DFT results

formula	method	remark	reaction enthalpy at 298 K [kJ/mol]	ΔS_reaction (T = 298 K, P = 1 bar) [J/(mol K)]
gas-phase reaction HI → H + I	PBE0-D3(BJ)	not checked against measurements	286.0	89